Ag2BaSiS3Se (#35) by DD-RSH-CAM => calculated band gap 2.38 eV